Computed values

At the harmonic transition-state theory on optB88-vdW//rev-vdW-DF2 level, the reaction RuCp2* → Ru(cyclo[CCHCHCHCH])(Cp)* + H* on Ru(0001) precovered with 7.5 H per nm² (1.59 nm² cell) (remark: the same calculation in rev-vdW-DF2 missed its lab check on clean surfaces' barriers; may be too fast, as any rise to the separated fragments isn't counted) shows a log10 of the forward rate coefficient in s⁻¹ at 200 °C of 11.3, a log10 of the forward rate coefficient in s⁻¹ at 300 °C of 11.5 and a log10 of the forward rate coefficient in s⁻¹ at 400 °C of 11.7.
According to HSE06, Ga_{Zr} in ZrSiO₄ (I4₁/amd) (remark: the host's gap may be too narrow; not checked against measurements) has an E(+1/-1) - E_VBM of 0.92 eV and an E_CBM - E(+1/-1) of 5.53 eV.
At the r2SCAN level, SiC (F-43m) (in shear on (111) along [11-2], other stresses relaxed) shows a length of the most stretched Si–C bond at 17.5% shear strain of 1.907 Å, a length of the most stretched Si–C bond at 21% shear strain of 1.916 Å, a length of the most stretched Si–C bond at 24.5% shear strain of 1.925 Å, a length of the most stretched Si–C bond at 28% shear strain of 1.935 Å, a length of the most stretched Si–C bond at 31.5% shear strain of 1.947 Å and a length of the most stretched Si–C bond at 35% shear strain of 1.960 Å.
According to r²SCAN+rVV10, HCl adsorbate on the (0001) surface of α-quartz SiO₂ with a geminal silanol coverage of 9.7 per nm² (coverage 0.70 per nm², intact) has a Bader net charge on the adsorbed molecule or its fragments of -0.02 e and an adsorption-induced vacuum level shift of 0.15 eV.
At the r²SCAN+rVV10//rev-vdW-DF2 level, the reaction Ni(CO)₄(g) + 2 SiH₃CH₃(g) → NiSi₂(s) + 4 CO(g) + 2 H₂(g) + 2 CH₄(g) (remark: this method missed its lab check, putting depositions too far uphill) shows an electronic energy of reaction of 1.01 eV, a Gibbs reaction energy at 200 °C, all gases at 1 bar each of -1.99 eV, a Gibbs reaction energy at 300 °C, all gases at 1 bar each of -2.58 eV and a Gibbs reaction energy at 400 °C, all gases at 1 bar each of -3.16 eV.
According to HSE06 ΔSCF on r²SCAN+rVV10 geometries, an Al atom (in CH4Al; bonded to H and C, and to 2 O of the surface) of reacted AlMe (turned into CH4Al (with H from the slab, on O)) on hydroxylated α-Al2O3(0001), with 15.3 bridging OH per nm² (coverage 0.73 per nm²) (remark: not checked against measurements; other products may be lower) has a core-level Al 2p3/2 binding-energy shift (relative to Al bonded to C in gaseous AlMe) of -3.41 eV.
According to r2SCAN, a Zn atom (bonded to 3 O; to 4 O without the defect; 1.60 Å from the defect) at an O vacancy holding one H (charge -1; as H on metal; the missing O was bonded to 1 In, 2 Ga and 1 Zn; nearest metals Zn at 1.6 Å, In at 2.0 Å, Ga at 2.3 Å, In at 3.2 Å and Ga at 3.4 Å) in low-density a-InGaZnO₄ model with ρ = 5.24 g·cm⁻³ (remark: not checked against measurements; a learned potential made the glass; it may ionize in a larger cell; metals trap two of the electrons, and in HSE06 such forms are almost never as stable as charge +1; without the cell's charged background, about 0.2 eV higher per unit of positive charge; with the core hole its sign may differ) has an initial-state contribution to the Zn 1s binding energy shift from the average over Zn atoms in the defect-free film of 0.37 eV and an initial-state Zn 1s core-level shift (CLS) from the same atom's binding energy in the pristine structure of 0.76 eV.
At the PBE0-D3(BJ)//ωB97X-D3(BJ) level, gaseous Hf(MeCp) (name: (methylcyclopentadienyl)hafnium) (remark: not checked against measurements; a ground state's spin is unsure) shows an IP_ad of 5.79 eV.
According to r²SCAN with semicore states, an In atom (bonded to 5 O at 2.07 to 2.24 Å) in In₂O₃ in the amorphous phase (defect-free, quenched sample 3) (remark: such values missed their lab check, which had only other elements; a learned potential made the glass) has a C_Q (e²qQ/h) of ¹¹⁵In of 346 MHz.
At the HSE06 level, an O vacancy holding one H in amorphous Ga-Zn oxide (Ga:Zn = 1:5) (remark: a learned potential made the glass; not checked against measurements; leaves out levels buried in the valence band; some of its traps are shallow in r2SCAN, and may ionise in a larger cell) shows a standard deviation over sites of the occupied Kohn-Sham defect level, charge -1 of 0.45 eV.
At the r2SCAN level, Os_{Si} in beta-Si₃N₄ (P6₃/m) (net spin 0 μB at charge -2 and 1 μB at charge -3) (remark: one charge is never the lowest (negative U); the spin is unsure; such energies were too low in their lab check) shows an Eem for electron capture at q = -2 (vertical, if radiative) of 0.66 eV, a vertical defect-to-conduction-band transition energy, initial charge -3 of 2.68 eV, an Eem for hole capture at q = -3 (vertical, if radiative) of 2.31 eV and a vertical photoionization energy for hole emission from charge state -2 of 4.33 eV.
According to HSE06 on r²SCAN geometries, a Zn atom (bonded to 4 O; 3.39 Å from the defect) at an O vacancy holding two H (charge +2; as one H on metal and a hydroxyl; the missing O was bonded to 3 Ga; nearest metals Ga at 1.6 Å, Ga at 2.0 Å, Ga at 2.7 Å, Ga at 3.4 Å and Ga at 3.4 Å) in amorphous GaZnO_x (Ga/Zn = 2/1) (remark: such values missed their lab check; a learned potential made the glass; includes a lasting rearrangement of the glass) has an electric quadrupole interaction constant C_Q(⁶⁷Zn) of -16.2 MHz.
At the HSE06-D3//r²SCAN+rVV10 level, AlCl₃ on the bare InAs(110) surface (coverage 0.64 per nm², intact) (remark: the same calculation in r2SCAN+rVV10 missed its lab check) shows an E(adsorbate/surface) − E(surface) − ½E(Al₂Cl₆) of -1.66 eV.
At the CCSD(T)//ωB97X-D3(BJ) level, the gas-phase ion-pair dissociation e⁻ + WCl₅ → WCl₄⁺ + Cl⁻ + e⁻ (remark: not checked against measurements) shows a thermodynamic threshold energy at 0 K of 7.34 eV.
According to PBEsol (partly with r²SCAN force constants) + T-matrix and Boltzmann transport, Sb_{Al} in zinc-blende AlP (F4̄3m) (charge +2, no free-carrier scattering, 1e20 defects/cm³) (remark: the same calculation in r2SCAN missed its lab check on dopants that give free carriers) has a mean phonon-defect scattering rate τ⁻¹ at 1 THz from the mass perturbation VM alone of 0.68 ns⁻¹, a mean phonon-defect scattering rate τ⁻¹ at 1.5 THz from the mass perturbation VM alone of 6.0 ns⁻¹, a mean phonon-defect scattering rate τ⁻¹ at 2 THz from the mass perturbation VM alone of 57 ns⁻¹, a mean phonon-defect scattering rate τ⁻¹ at 3 THz from the mass perturbation VM alone of 100 ns⁻¹, a mean phonon-defect scattering rate τ⁻¹ at 4 THz from the mass perturbation VM alone of 48 ns⁻¹ and a mean phonon-defect scattering rate τ⁻¹ at 6 THz from the mass perturbation VM alone of 40 ns⁻¹.
At the r2SCAN level, an In atom (bonded to 5 O at 2.05 to 2.15 Å) in amorphous 2:1:1 indium-gallium-zinc oxide (defect-free, quenched sample 5) (remark: such values missed their lab check, which had only other elements; a learned potential made the glass) shows a C_Q (e²qQ/h) of ¹¹⁵In of 170 MHz and a quadrupolar asymmetry parameter ηQ of 0.59.
According to ωB97M-V/C-PCM//B3LYP-D4, the aqueous cleavage of the Si-O bond of Si(OH)2-O in the ring Si(OH)2O(SiH2O)4 (a cluster model of SiO2) by HF with H3O⁺ (3 further explicit waters, etchant at 1 mol/L, its parts already together, associative path) (remark: this method missed its lab check; the change with temperature is unreliable) has a lg(k/s⁻¹) per bond from Eyring theory at 80 °C and c(preassociated etchant) = 1 mol/L of -0.3.
At the DD-PBE0 on r²SCAN geometries level, an added Ru atom in a-La₂O₃ (charge +1, Fermi level at mid-gap, mean over cells' lowest sites) (remark: not checked against measurements; a learned potential made the glass; the glass settled further in some cells) shows a solution energy relative to an isolated Ru atom of -4.18 eV.
According to r²SCAN + SOC, Ni₃Bi₂Se₂ (C2/m) (r2SCAN structure, axes c < b < a) has a ρ×λ figure of merit (constant mean free path, from the isotropic average of the conductivity tensor) of 24.5 ×10⁻¹⁶ Ω m².
According to RPBE//r²SCAN+rVV10, a full inhibitor layer of 1,2,4-triazole (bound by triazole → C2H3N3*) on bare W(110) surface (1.48 nm² cell, 2.7 molecules per nm²) (remark: r2SCAN+rVV10 missed its lab check on layers' densities and losses; sensitive to the site) has a mean ΔEr per molecule of -2.91 eV and an adsorption reaction energy of the weakest-bound molecule in the layer (negative = exothermic) of -2.47 eV.
According to r²SCAN on r²SCAN+rVV10 geometries, P-doped 2H-WS₂ (P63/mmc) with 1.56% of S sites substituted (5.7×10²⁰ cm⁻³) (bulk layered crystal, periodic array of neutral dopants, at the undoped r2SCAN+rVV10 lattice, no spin-orbit coupling) (remark: not checked against measurements) has an E_VBM − EF of the pure host at equal hole concentration with a homogeneous compensating background charge of 0.356 eV.
At the rev-vdW-DF2 level, N diffusion in Mo toward the stepped (321) surface (1.8 N atoms/nm², from its most stable site up to 2.15 Å deep to that on the surface) shows an overall ΔE‡ (no ZPE correction) of 0.85 eV, a ZPE correction to Ea of -0.02 eV and a pre-exponential factor k0 of the rate coefficient at 300 °C of 6.9e+12 s⁻¹.
According to r²SCAN+rVV10, the reaction Si-CH3 + H2 → Si-H + CH4 of one molecule with one Si-CH3 bond in hydrogenated amorphous silicon carbonitride (SiCN:H) with 39% H (modelled as Si36N22C28H54) (at one 1.87 Å bond picked as typical, with the attacked Si bonded to 1 H and 3 C, and the leaving C to 3 H and 1 Si at angles of 105°, 113° and 114° to the bond) (remark: this method missed its lab check on reaction energies; the glass is a bond-switching model) has an E_products − E_reactants (free molecule and empty glass as reactants, byproduct removed to the gas phase) of -0.24 eV.
According to r2SCAN, positive (interstitial-type) Frank partial with an H interstitial in Si (Fd3̄m) (Burgers vector 1/3⟨111⟩, line along ⟨110⟩, fault plane (111), core structure: 5/7 ring, with every atom fourfold, one defect per 15.4 Å of line) (remark: this method missed its lab check) has a binding energy to the dislocation (positive = attractive) for a mid-gap Fermi level, charge state 0 at the core and +1 in the bulk of 0.84 eV, an Eb to the dislocation (q = +1, Eb > 0 attractive) of 0.72 eV and an Eb to the dislocation (q = 0, Eb > 0 attractive) of 1.06 eV.